At the HSE06 level, the Si_Al–Zr_Al pair in wurtzite aluminium nitride (charge 0, spin 1, about C1 symmetry, nucleus: Al with 4 N at 1.84 to 1.91 Å, 3.19 Å from the atom with the most spin) (remark: the sign means little, as η is near 1) shows a quadrupole coupling eQVzz/h of ²⁷Al of 3.31 MHz and a field-gradient asymmetry η of 0.94.

At the HSE06 level, Mo on Al's site in alpha-Al2O3 in R-3c (charge +2, spin 1/2, about C1 symmetry, nucleus: Al with 6 O at 1.84 to 1.96 Å, 3.32 Å from the atom with the most spin) shows a quadrupole coupling eQVzz/h of ²⁷Al of -1.73 MHz, a field-gradient asymmetry η of 0.17, a net spin on the atom (in its Voronoi cell) of 0.005 electrons, a net s spin on the atom (in its PAW sphere) of 0.002 electrons, a net p spin on the atom (in its PAW sphere) of 0.003 electrons and a net d spin on the atom (in its PAW sphere) of 0.001 electrons.